Computed values

DFT-HSE06 run on MgTiNi2 in Fm-3m, cubic finished: lowest optical phonon at the zone centre (negative if imaginary) = 128.3 cm⁻¹
DFT-HSE06 run on Sr4BaS5 in I4/mmm finished: lowest optical phonon at the zone centre (negative if imaginary) = 48.14 cm⁻¹